Computed values

ordered Ga0.75Al0.25P in P-43m, cubic, Pb_Ga, an ordered alloy, in the growth that favours it most, with chemical potentials relative to the elements of -0.04 eV for Pb and -1 eV for Ga
functional: r²SCAN with HSE06 band edges
remark: not checked against measurements
charge-state +1 formation energy (EF at the VB maximum): 0.03 eV
charge-state 0 formation energy (EF at the VB maximum): 1.62 eV
charge-state -1 formation energy (EF at the VB maximum): 3.63 eV
defect formation enthalpy with the Fermi energy at midgap: 1.17 eV